Simulation summary

## near-interface oxygen vacancy in a-HfO2/a-InGaZn4O7, 6.6 Å from interface 2 in a-InGaZn4O7, coordinated by 1 Ga, 1 In and 2 Zn
HSE06 results
remark: one site in one model; a metastable level; the glass itself may hold the carrier; this method missed its lab check; includes rebonding
vertical trap level ET − EV(a-InGaZn4O7) for charge +1 → 0: 3.00 eV
E_relax after vertical transition (+1 → 0): 1.02 eV
vertical trap level ET − EV(a-InGaZn4O7) for charge 0 → +1: 0.70 eV
E_relax after vertical transition (0 → +1): 1.27 eV
ΔQ (+1/0): 10.0 amu^½ Å

## amorphous SiO2 with a surface OH density of 4.1 nm⁻², N atom (in a molecule with no bond to the surface; bonded to H, C and N; donating an H bond to O) of intact adsorbed 1,2,4-triazole, adsorbed at an areal density of 0.69/nm²
PBEsol ΔSCF on r2SCAN+rVV10 geometries results
remark: not checked against measurements; one small patch, and a learned potential made the glass; the surface is metastable, as it has a lower form
core-level N 1s binding-energy shift (relative to N bonded to H, C and N in gaseous triazole): -0.32 eV

## Ni3Si (space group Pm-3m), B trapped at a vacancy of Si, B next to 12 Ni
r2SCAN results
energy quantum of the softest of the three localised boron vibrations with the host held fixed: 26 meV
B vibrational energy ħω (middle of three modes, frozen host lattice): 28 meV
ħω_max of the three B modes (fixed host): 28 meV

## amorphous InGaZnO_x (In/Ga/Zn molar ratio 4/1/1), O atom (bonded to 3 In and 1 Zn; 2.58 Å from the defect) at interstitial H (charge -1; as H on metal; nearest metals In at 1.8 Å, Zn at 2.1 Å, In at 2.6 Å, Zn at 2.8 Å and In at 3.0 Å)
HSE06 on r2SCAN geometries results
remark: such values missed their lab check; a learned potential made the glass; usually not the lowest form at this charge
¹⁷O quadrupolar coupling constant C_Q: 2.40 MHz

## gas-phase reaction InH2(NH2) → InH2 + NH2
CCSD(T)//PBE0-D3(BJ) results
remark: not checked against measurements
bond-breaking enthalpy at 298 K: 325.1 kJ mol⁻¹

## otherwise H-covered Si(001)-2×1, with its top layer of Ge, band of the rock of BH2 bonded to two Ge (mixed with the twist of BH2 bonded to two Ge; one mode per cell) at the reacting site after the step B2H6(g) → BH3* + BH3(g) (at the two atoms of one dimer (bare Ge and bare Ge)), cell area 2.4 nm²
PBEsol results
remark: not checked against measurements; the product may have lower forms
infrared intensity I⊥ (per cell, field perpendicular to the surface plane): 0.0 km/mol

## H2O/Rh(111)
r2SCAN+rVV10//rev-vdW-DF2 results
remark: the same calculation in rev-vdW-DF2 missed its lab check; the slab's lower magnetic state isn't used
surface binding energy of the adsorbate, Eb (negative if bound): -0.64 eV

## H interstitial in amorphous In-Ga-Zn-O (In:Ga:Zn = 5:1:6), Fermi energy at EC, chemical potential set by ½H2
r2SCAN results
remark: a learned potential made the glass; the activation energy is too high, to judge by measurements
std. dev. over samples of the combined lowest formation energy and long-range migration barrier, charge +1: 0.11 eV

## isolated neutral Co–Se atom pair, lowest state found, E(AB) − E(A) − E(B)
scalar-relativistic r2SCAN results
remark: not checked against measurements; r2SCAN's free Co atom has a configuration that isn't the lowest in CCSD(T)
interaction energy ΔE_int at 0.9 Å: 166.5 eV
interaction energy ΔE_int at 1 Å: 98.62 eV
interaction energy ΔE_int at 1.1 Å: 59.21 eV
interaction energy ΔE_int at 1.2 Å: 35.90 eV
interaction energy ΔE_int at 1.3 Å: 21.27 eV
interaction energy ΔE_int at 1.4 Å: 11.67 eV

## amorphous InGaZnO4 of low density (4.75 g/cm³), O atom (bonded to 4 Zn at 1.95 to 2.03 Å), defect-free, quenched sample 2
HSE06 on r2SCAN geometries results
remark: such values missed their lab check; a learned potential made the glass
¹⁷O quadrupolar coupling constant C_Q: 3.22 MHz

## gas-phase dissociation FeCpCl⁺ → FeCp⁺ + Cl
ωB97M-V//ωB97X-D3(BJ) results
remark: not checked against measurements; a ground state's spin is unsure; spin-contaminated
E_diss at 0 K: 2.97 eV

## Si-Br bond scission by HF in the halogen-etched Si model cluster Si(SiH3)3-Br in water, with 2 extra explicit water molecules and 1 M etchant, via an associative route
PBE0-D3(BJ)/SMD//B3LYP-D4 results
remark: this method missed its lab check
Gibbs free energy of the reactant complex relative to the separated reactants at 25 °C: 31.3 kJ mol⁻¹
ΔG‡(TS1) vs. separated reactants (Si–F formation + H transfer, 25 °C): 37.0 kJ mol⁻¹
free energy ΔG of the reaction intermediate referenced to infinitely separated reactants (adduct, 25 °C): 21.7 kJ mol⁻¹
G_rel of transition state 2 (H transfer and Si–Br bond rupture, 25 °C, zero at the isolated reactants): 54.9 kJ mol⁻¹
G_rel of the product complex (25 °C, reference: infinitely separated reactants): 8.2 kJ mol⁻¹

## C2H6 adsorbed on bare bixbyite In2O3(111), coverage 0.56 per nm², intact
rev-vdW-DF2//r2SCAN+rVV10 results
adsorption energy, negative when adsorption is favourable: -0.30 eV

## dissociation of adsorbed CH3N(CH)CHCN(CH2)CH3 into adsorbed CH3N(C)CHCN(CH2)CH3 and H on Co(0001)
harmonic transition-state theory on r2SCAN+rVV10//rev-vdW-DF2 results
remark: the same calculation in rev-vdW-DF2 missed its lab check on barriers; its magnetic state may differ from rev-vdW-DF2's
log10 of the forward rate coefficient in s⁻¹ at 200 °C: 6.1
log10 of the forward rate coefficient in s⁻¹ at 300 °C: 7.3
log10 of the forward rate coefficient in s⁻¹ at 400 °C: 8.2
base-10 logarithm of the per-site reverse rate constant in s⁻¹ at 300 °C and unit coverages: 4.1

## orthorhombic TiSi2 (space group Fddd, #70), point defect Ag_Ti
RPBE on r2SCAN geometries results
remark: not checked against measurements
defect formation energy of dissolved Ag, chemical potentials fixed by bulk Ag and bulk Ti: 3.40 eV

## elementary step Mo(PF3)6* + * → Mo(PF3)5* + PF3* on Mo(110)
RPBE//rev-vdW-DF2 results
remark: only an estimate, as no saddle converged; a reactant or product has no intact minimum; further bonds break past the saddle
transition-state level on the energy profile, with the gas-phase reactant as zero: 2.55 eV